Formula & Space group & Case & Theory & Result \\
\hline
Ag3BS3 & R3c & - & r2SCAN & atomic volume 19.8 Å³ per atom \\
orthorhombic PtRuCl$_{6}$ & Fdd2, No. 43 & - & r²SCAN+U & theoretical density 4.51 g/cm³ \\
monoclinic La$_{2}$MgNiO$_{6}$ & C2/m, No. 12 & - & r²SCAN+U & theoretical density 6.65 g/cm³; formation energy ΔE$_{cp}$ relative to the most competing phases -9 meV per atom \\
tetragonal Ba$_{3}$LaZr$_{4}$Sb$_{4}$ & P4/nmm, No. 129 & - & r2SCAN & atomic volume 32.6 Å³ per atom \\
orthorhombic Mn$_{8}$Sn$_{5}$ & Pnma, No. 62 & - & r2SCAN & enthalpy of formation -0.06 eV atom⁻¹ \\
wolframite InTaO4 & P2/c & - & DD-r²SCANH with spin-orbit coupling & difference between the lowest direct and fundamental band gaps (E$_{dir}$ − E$_{g}$) in DD-r2SCANH 0.18 eV \\
orthorhombic Y$_{3}$NiSi$_{3}$ & Imm2, No. 44 & - & r2SCAN & enthalpy of formation -0.84 eV atom⁻¹ \\
rhombohedral La$_{3}$Ir$_{2}$ & R$\bar{3}$m, No. 166 & - & r2SCAN & magnetic moment per atom 0.00 μB/atom \\
monoclinic Ti$_{2}$Cr$_{2}$C$_{3}$ & C2/m, No. 12 & - & r2SCAN & theoretical density 5.32 g/cm³; formation energy ΔE$_{cp}$ relative to the most competing phases 27 meV per atom; cohesive energy E$_{c}$ 6.13 eV atom⁻¹; density of states at the Fermi level 0.44 per eV per atom \\
orthorhombic Ba$_{3}$GaN$_{3}$ & Cmcm, No. 63 & - & r2SCAN & compression modulus 57 GPa \\
triclinic SnTa$_{2}$TeO$_{10}$ & P1, No. 1 & neutral V$_\text{O}$, μ_O at the O-rich limit & r2SCAN & E$_{f}$ 1.58 eV \\
orthorhombic Cu$_{2}$HgTeI$_{2}$ & Cmc2$_{1}$, No. 36 & - & HSE06 with spin-orbit coupling & difference between the direct and fundamental band gaps (HSE06+SOC) 0.00 eV; HSE06 band gap reduction due to spin-orbit coupling 0.27 eV \\
triclinic Ti$_{9}$N$_{7}$ & P$\bar{1}$, No. 2 & (1 $\bar{1}$ 0) surface plane & r2SCAN & surface energy γ 2.16 J m⁻² \\
tetragonal ordered Ga$_{0.25}$Al$_{0.75}$Sb & I$\bar{4}$2m, No. 121 & (1 1 0) surface plane & r2SCAN & surface energy γ 0.62 J m⁻² \\
tetragonal GaTi$_{4}$Ge$_{3}$Te$_{4}$ & P$\bar{4}$2m, No. 111 & - & r2SCAN & enthalpy of formation -0.60 eV atom⁻¹ \\
rhombohedral Ca$_{3}$LaAsTe$_{2}$Se & R3m, No. 160 & - & r²SCAN+rVV10 & compression modulus 49 GPa \\